formula; case; functional; remark; result
second transition state in the aqueous cleavage of the Si-N bond of Si(NH2)3-N(SiH3)2 (a cluster model of silicon nitride) by HF with HCl; "3 further explicit waters, etchant at 1 mol/L, its parts already together, associative path; at this point: 2 H transfers"; ωB97M-V/SMD//B3LYP-D4; -; "Si(central)–N(leaving) Wiberg index 0.72; intrinsic atomic orbital partial charge on the central silicon atom 1.71 e; IAO partial charge of the leaving nitrogen atom -1.33 e"
the aqueous cleavage of the B-O bond of B(OH)2-OSi(OH)3 (a cluster model of borosilicate glass) by acid hydrolysis with H3O⁺; 1 further explicit water, etchant at 1 mol/L, associative path; r²SCAN-D4/SMD//B3LYP-D4; "this method missed its lab check; with so few waters the separated reactants lie too high, so the etchant seems too reactive"; "free energy of the pre-reaction complex with respect to the isolated reactants at 25 °C 16.2 kJ/mol; G(TS1) − G(separated reactants) for B–O formation at 25 °C 55.8 kJ/mol; free-energy difference at 25 °C (first intermediate, an adduct, minus separated reactants) 47.2 kJ/mol; free energy of intermediate 2 (an adduct) with respect to the isolated reactants at 25 °C 72.0 kJ/mol; ΔG‡ for B-O cleavage with H transfer via TS3 measured from the separated reactants at 25 °C 72.3 kJ/mol; product-complex free energy at 25 °C, referenced to the free reactants 31.8 kJ/mol"
surface reaction HCOOH* + Cl* ⟶ HCOO* + HCl* on the Ni(111) slab; -; r²SCAN+rVV10//rev-vdW-DF2; not checked against measurements; reaction energy for separately adsorbed reactants and products 0.96 eV
a 2-atom Cu cluster on α-cristobalite SiO2(101) with 4.9 Si-CH3 per nm²; lowest flat-lying form; r²SCAN+rVV10; -; "shortest intracluster Cu–Cu distance 2.19 Å; shortest adsorbate–H(surface) distance 1.88 Å; Bader charge transfer from the cluster to the support (positive when the cluster loses electrons) 0.04 e; Hirshfeld net spin population N↑ − N↓ of the cluster 0.0 Bohr magnetons; adhesion energy from a single-point free-cluster reference at the supported geometry (positive if bound) 0.75 eV"
hydrogen-free a-SiOC containing 9 at.% carbon (Si₄₂C₁₀O₆₄ cell); reaction Si-C + H2O → Si-OH + H-C of one molecule with one Si-C bond, for cleavage of one typical Si–C bond of length 1.89 Å, Si center bound to 2 O and 2 C, departing C bound to 4 Si, angles at C of 84°, 103° and 112° to the bond; PBE0-D3(BJ) on r²SCAN+rVV10 geometries; "the same calculation in r2SCAN+rVV10 missed its lab check on reaction energies; the glass is a bond-switching model"; reaction energy relative to the gas-phase molecule and the pristine glass (negative = exothermic) -0.17 eV
the gas-phase reaction B(NEt2)3 → B(NEt2)2 + NEt2; -; a collision-limit estimate on r²SCAN-D4//PBE0-D3(BJ); not checked against measurements; "log10 of an upper bound on the high-pressure rate constant in s⁻¹ at 200 °C -23.2; log10 of an upper bound on the high-pressure rate constant in s⁻¹ at 300 °C -15.3; log10 of an upper bound on the high-pressure rate constant in s⁻¹ at 400 °C -9.7"
oxygen vacancy containing a single hydrogen atom, amorphous InGaZnO₄, 270 K/ps cooling; 4 sites averaged, local shell In2Zn2; HSE06; "a learned potential made the glass; not checked against measurements; in r2SCAN it would probably ionise first at some sites"; "lowest single-hop barrier from metal-bound H to hydroxyl, charge state +1 1.53 eV; lowest E_m for one H jump from metal to metal, charge +1 1.98 eV"
180° domain wall on the (101̄0) plane in wurtzite BeO; IDB* boundary on {10-10}, +4% equibiaxial strain ⊥ c; PBEsol; not checked against measurements; "DW energy 185 mJ/m²; areal energy barrier for rigid domain-wall motion by one step 390.9 mJ/m²; ΔP between the adjacent domains 225.5 μC/cm2"